According to GGA-PBEsol, ZrTi6N7 in No. 12 (biaxial ε_∥ = +1.5%, (001) plane) has a DOS within ~0.4 eV of E_F of 0.417 states/eV per atom, a strain energy per atom of 7.945 meV/atom and an average of the two in-plane principal stresses (tension taken as positive) of 8.735 GPa.